Simulation summary

With DFT (r2SCAN), we obtain for a neutral vacant antimony site (site 3 of 5) in Ga₄In₃As₂Sb₅ (space group P1) (28 atoms/cell) an average outward relaxation of the first-neighbor shell around the defect of -0.277 Å and a maximum host-atom displacement of 0.926 Å.

Calculations on the (100) surface of MgNiIn (space group Pnma) (17.0 Å film) with HSE12s+SOC yield an electronic DOS in a window of about ±0.2 eV centered on the Fermi energy of 0.430 states/eV per atom.

Calculations on hcp Al(101̄1) (space group P6₃/mmc) (6.5 Å thick film) with DFT (r2SCAN) yield a work function Φ of 4.19 eV. When Al (phase not stated) is measured, the work function is 4.2 eV (value at 0 K).

With r2SCAN+rVV10, we obtain for Y₂NBi(100) (space group P4/nmm) (11.3 Å thick film) an electronic DOS in a window of about ±0.2 eV centered on the Fermi energy of 0.106 states/eV per atom.

Calculations on Al₅Ni₂RuTi₂(101) (space group P4/mmm) (5.7 Å thick film) with r2SCAN+rVV10 yield a work function Φ of 3.96 eV.

Calculations on copper incorporated on the zinc sublattice in ordered Cd₀.₈Zn₀.₂O (space group R3m) (1 out of 4) with r2SCAN+rVV10 yield a total magnetization of the cell of 1.031 μ_B and a highest spin magnetic moment among all atomic sites of 0.654 μ_B.

With DFT (r2SCAN), we obtain for Rb substituting for Ra in Ra2ZrSnO6 (space group Fm-3m) (1 in 8) a substitution energy E_sub of 4.54 eV.

With v2-sregTM, we obtain for AlPt₃Mg₂(010) (space group Cmmm) (18.5 Å thick film) a theoretical E_gap of 0.00 eV.

With DFT (PBEsol), we obtain for β-SrCN₂ a theoretical largest energy gap near the Fermi level of 3.177 eV and a theoretical energy gap between occupied and unoccupied states of 3.177 eV.

Calculations on a neutral interstitial copper atom in ZrBr₂I₂ (space group P1̄) (30-atom cell, chemical potentials of the pure elements) with r2SCAN+rVV10 (remark: doubtful: it includes the strain energy of another functional's geometry) yield an E_form of 1.39 eV.

With sX-LDA, we obtain for Sc₂SbBi (space group Pbcm) a theoretical E_gap of 0.00 eV.

With vdW-DF2, we obtain for the (110) surface of Co2PtPd (space group P4/mmm) (9.3 Å film) a work function Φ of 5.30 eV.